DFT results

compound	space group	case	theory	remark	lowest frequency of resonant phonon scattering, identified from phase shifts, sharp or broad [THz]
α-Al2O3	R-3c	W on Al's site, charge +3	PBEsol (partly with r2SCAN force constants) + T-matrix	not checked against measurements; the defect's scattering is probably a little low; a charged defect's resonance can depend on the cell's size	3.3
ZnInGaO4	R3m	Sn on Zn's site, ordered model, charge +2	PBEsol (partly with r2SCAN force constants) + T-matrix	not checked against measurements; the defect's scattering is probably a little low; a charged defect's resonance can depend on the cell's size; the real, disordered material conducts heat much less well	4.9
monoclinic HfO2	P21/c	W on Hf's site, charge +2	r2SCAN + T-matrix	not checked against measurements; the defect's scattering is probably a little low; a charged defect's resonance can depend on the cell's size; the change in the bonds probably reaches beyond the atoms calculated; the host's anharmonic force constants fit less well than usual	8.0
zinc blende ZnTe	-	P-for-Te substitution, charge -1	HSE06 (partly with r2SCAN force constants) + T-matrix	not checked against measurements; the defect's scattering is probably a little low; a charged defect's resonance can depend on the cell's size	2.4
bromellite (BeO)	-	Zn-for-Be substitution, neutral	PBEsol (partly with r2SCAN force constants) + T-matrix	not checked against measurements	4.7
bixbyite In2O3	Ia-3	Se on O's site, charge +4, Se relaxed off the site, like an interstitial beside a vacancy	r2SCAN + T-matrix	not checked against measurements; the defect's scattering is probably a little low; a charged defect's resonance can depend on the cell's size	1.8
zinc blende SiC	-	Au-for-C substitution, charge +1	r2SCAN + T-matrix	not checked against measurements; the defect's scattering is probably a little low; a charged defect's resonance can depend on the cell's size; rough, as its electronic state depends on the k-points	2.8
diamond cubic Si	Fd-3m	Se on Si's site, charge +2	HSE06 (partly with r2SCAN force constants) + T-matrix	not checked against measurements; from a small supercell, whose images affect the defect strongly	7.1
2H-AlN	-	Ni-for-Al substitution, neutral, 3 unpaired electrons	HSE06 (partly with r2SCAN force constants) + T-matrix	not checked against measurements; leaves out scattering by the defect's spin or reorientation	5.9
cubic BAs	-	Ta at an interstitial site, charge +1	r2SCAN + T-matrix	not checked against measurements	2.7
zinc blende BN	-	Mg-for-B substitution, charge +1, 2 unpaired electrons	PBEsol (partly with r2SCAN force constants) + T-matrix	not checked against measurements; the defect's scattering is probably a little low; a charged defect's resonance can depend on the cell's size; leaves out scattering by the defect's spin or reorientation; rough, as its spin state depends on the k-points	8.6
α-Ge	-	Pt at an interstitial site, neutral	HSE06 (partly with r2SCAN force constants) + T-matrix	not checked against measurements; from a small supercell, whose images affect the defect strongly; rough, as an atom is too loosely held to be harmonic	1.1
MgO	Fm-3m	interstitial H, charge +1	r2SCAN + T-matrix	not checked against measurements; the defect's scattering is probably a little low; a charged defect's resonance can depend on the cell's size	6.5
zinc blende GaAs	No. 216	P at an interstitial site, charge +1	PBEsol (partly with r2SCAN force constants) + T-matrix	not checked against measurements; the defect's scattering is probably a little low; a charged defect's resonance can depend on the cell's size; from a small supercell, whose images affect the defect strongly	1.2
β-Ga2O3	-	vacancy on O's site, threefold (two octahedral Ga neighbors) O site, neutral	PBEsol (partly with r2SCAN force constants) + T-matrix	not checked against measurements; a lower structure may have been missed; this charge state may not be the stable one	1.4